Computed values

V2BeSi3 (C2221), (130) surface by r2SCAN meta-GGA -> work function Φ 4.3 eV
ReFe3Si4 (Im-3m) by r2SCAN meta-GGA -> incompressibility 269 GPa
KNaGa2BiSb7 (Pmn21), temperature: 300, mass of: Bi, mass: 121.8 by Boltzmann equation in PET-MAD, on a structure that the potential relaxed and DFT didn't, with Bi's mass set to 121.8 -> mean phonon thermal conductivity at 300 K from ML-potential Boltzmann transport with mass substitution on one element 0.57 W/(m K), largest principal value of the MLIP-BTE lattice thermal conductivity tensor at 300 K after mass substitution on one element 1.12 W/(m K), phonon thermal conductivity κph in the lowest-κ direction at 300 K, from the Boltzmann equation with an ML potential and a modified mass for one element 0.28 W/(m K), ratio of maximum to minimum directional lattice thermal conductivity at 300 K from the Boltzmann transport equation with a machine learning potential and a modified atomic mass for one element 4.06, directionally averaged lattice thermal conductivity of the isotopically pure crystal at 300 K from the Boltzmann transport equation using a machine-learned interatomic potential, with a modified mass for one element 0.57 W/(m K), mean relative phonon linewidth at 300 K (BTE, machine-learning potential, one element's mass changed) 4.00 %
NiZnAl4(101) slab (P4/mmm), spin polarization neglected by r2SCAN meta-GGA -> work function Φ 4.4 eV
CH3BO2N2(001) slab (P21) by r2SCAN+rVV10 -> ionization energy 6.7 eV
TiNbO4(OH) (Pnma) by HSE06+D3 -> computed band-gap energy 4.7 eV
Na2CN2 (Pa-3) by r2SCAN meta-GGA -> mass per unit volume 1.92 g cm⁻³, cohesive energy 4.42 eV atom⁻¹
Pb2Cd3O7 (Cmc21) by r2SCAN meta-GGA -> mass per unit volume 8.72 g cm⁻³, E_hull (compound itself excluded from the hull) 29 meV atom⁻¹, cohesive energy 3.49 eV atom⁻¹
CsGd2AgS4 (Cmcm) by HSE06 hybrid DFT -> computed band-gap energy 2.3 eV
MgTe (Fm-3m), temperature: 300 by r2SCAN+rVV10 -> phonon thermal conductivity along the c axis at 300 K from r2SCAN Boltzmann transport calculations 5.09 W/(m K)
Pd7Te3 (C2/m) by r2SCAN meta-GGA -> average volume per atom 18 Å^3/atom
IrAlGe (F-43m) by r2SCAN meta-GGA -> magnetic moment per atom 0.0 μB per atom
Ta2Ru4CdSn (I41/amd) by HSE06 hybrid DFT -> computed smallest direct gap 0.30 eV
BOF (Pnma) by r2SCAN meta-GGA -> average volume per atom 11 Å^3/atom
Pb4Lu2O7 (P21) by r2SCAN with independent particles and HSE06's gap -> reciprocal dispersive power 12.6, spread of the absorption onset energy E_onset between polarisations 0.27 eV, high-frequency dielectric constant ε∞ in the independent-particle approximation 4.94, maximum theoretical power conversion efficiency (PCE) of a solar absorber layer 500 nm thick 3.2 %, absorption coefficient at 589 nm 0.00 per μm
Al6WO12 (R-3) by HSE06 hybrid DFT -> computed band-gap energy 4.3 eV